Calculated properties

Calculations on Bᵢ in luzonite Ga₀.₇₅Al₀.₂₅As (space group #215) (ordered phase of the alloy) with HSE06 (remark: a lower state may be missing; a further charge may be stable; this method missed its lab check) yield a highest stable charge of 1 e and a lowest stable charge of -1 e.

Calculations on W_Ga in ordered Ga₀.₈₇₅Al₀.₁₂₅As (space group #216) (ordered compound, not a random alloy, Wyckoff site 4a, 4 × As at d_avg = 2.46 Å) with HSE06 yield a highest stable charge of 1 e.